DFT results

Q: What does optB88-vdW//rev-vdW-DF2 give for cyclo-C(CHC)CHCHCHCH adsorbed on Rh(111) (remark: the same calculation in rev-vdW-DF2 missed its lab check)?
A: The formation energy referenced to gas-phase CH<sub>4</sub> and H<sub>2</sub> is 6.22 eV.

Q: What does r²SCAN + a Boltzmann size-effect model give for AlLi<sub>2</sub>Rh (No. 216) ((110) surface orientation, [1-10] transport direction, no grain boundaries, purely diffuse surface scattering) (remark: not checked against measurements; its bulk resistivity comes from a calculation that missed its lab check)?
A: The square-wire resistivity at 295 K and 5 nm linewidth is 25.0 μΩ cm, the square-wire resistivity at 295 K and 10 nm linewidth is 16.2 μΩ cm and the square-wire resistivity at 295 K and 20 nm linewidth is 11.6 μΩ cm.